DFT results

r2SCAN predicts that Pd₅Pt₅Al₂ (C2/m) has a volume of 14.8 Å³ per atom.
r2SCAN gives Ta₃NbW (C2/m) a net moment of 0.00 μB per atom.
r2SCAN predicts that the (0001) surface plane of Fe₂Ir₃ (R3̄m) has an adsorption energy of O by r2SCAN of 0.69 eV, an adsorption energy of N by r2SCAN of -0.33 eV and an adsorption energy of N less that of O by r2SCAN of -1.016 eV.
HSE06, as a correction to r2SCAN+rVV10 predicts that the (101̄0) surface plane of RbLiSnF₆ (P3̄1c) has an ionisation energy by HSE06 of 10.27 eV and an electron affinity by HSE06 at the most stable face of 2.23 eV.
r2SCAN gives HfWRe (Imma) a volume of 17.6 Å³ per atom.
r2SCAN gives Sc₁₁Ga₂₀MoO₄₈ (P1) an energy of formation of -2.62 eV per atom.
r2SCAN predicts that CoPdSi (Pnma) has a net moment of 0.23 μB per atom.
r2SCAN predicts that the oxygen interstitial in Nb₄N₅ (I4/m) has a volume that one added O atom takes up of 8.7 Å³ and a change of the cell's net moment with one O atom added of 0.00 μB.